With r²SCAN+rVV10, we obtain for RaSeCl [Immm] a distance to the convex hull of 39 meV per atom, a cohesive energy E$_{c}$ of 4.12 eV per atom, a mass per unit volume of 5.22 g/cm3 and a ΔE$_{f}$ with SOC of -2.224 eV per atom.
With r2SCAN meta-GGA, we obtain for GaCa$_{2}$Sr [Cmcm] a DOS(E$_{F}$) of 0.34 per eV per atom.
With HSE06 hybrid DFT, we obtain for Pu$_{2}$Ba$_{3}$LiO$_{9}$ [Cm] a computed VBM–CBM gap of 2.5 eV.
With r2SCAN meta-GGA, we obtain for SnPdNb$_{2}$ [P2$_{1}$/m] a reflectivity at 450 nm of 54 %, a reflectivity at 550 nm of 58 %, a reflectivity at 633 nm of 61 % and a reflectivity at 650 nm of 61 %.
With r2SCAN meta-GGA, we obtain for AgZr$_{2}$Ge$_{2}$ [P4/mbm] an average atomic basin volume of zirconium from Bader analysis of 15.5 Å³, an average atomic basin volume of silver from Bader analysis of 20.8 Å³ and an average atomic basin volume of germanium from Bader analysis of 20.5 Å³.
With r2SCAN meta-GGA, we obtain for CaLa2Au3 [Cmmm] an unscreened intraband plasma energy of 4.66 eV, a smallest principal value of unscreened ħω_p of 3.94 eV, a lowest plasmon energy of 11.19 eV, a plasmonic quality factor −ε$_{1}$/ε$_{2}$ at 633 nm of 0.54, a total solar absorptance of an opaque surface of 36 % and a visible transmittance T$_{vis}$ at a film thickness of 10 nm of 42 %.
With HSE06 hybrid DFT, we obtain for CsSrVS4 [P21/m] a computed VBM–CBM gap of 2.4 eV.
Calculations on AgCu$_{2}$PtSc$_{4}$ [R$\bar{3}$m] with r2SCAN meta-GGA yield an average atomic basin volume of scandium from Bader analysis of 11.3 Å³, an average atomic basin volume of platinum from Bader analysis of 29.9 Å³, an average atomic basin volume of copper from Bader analysis of 21.1 Å³ and an average atomic basin volume of silver from Bader analysis of 26.0 Å³.
Calculations on Pt$_{5}$CaAs [P4/mmm] with r2SCAN meta-GGA yield an As quadrupolar coupling constant C$_{Q}$ (absolute value) of 29.3 MHz and a maximum arsenic nuclear quadrupole resonance (NQR) frequency of 14.6 MHz.
Calculations on Sn$_{2}$Rh$_{3}$Y [P6mm] with r2SCAN meta-GGA yield a ρλ product along the least favorable axis of 38.9 ×10⁻¹⁶ Ω m².
With r²SCAN+rVV10, we obtain for In$_{2}$SrBa$_{2}$Sb$_{4}$ [C2/m] an imaginary part of the dielectric constant due to interband transitions at 3 eV of 17 and an imaginary part of the dielectric constant due to interband transitions at 5 eV of 7.4.
Calculations on ZnAs [P$\bar{1}$] with r2SCAN meta-GGA yield a modulus of elasticity in shear of 30.4 GPa, an elastic modulus of 77.7 GPa, a ν of 0.28, a mass per unit volume of 5.60 g/cm3, a K of 53.7 GPa and an A$_{U}$ of 2.2.